* Mn₃CuN (manganese copper nitride) (space group P-4m2): PBEsol net spin moment 0.00 μB/atom
* Ca3Mg3Ge2O2 (space group Fmm2): r2SCAN avg. distance from Mg to its 2 NNs 2.210 angstrom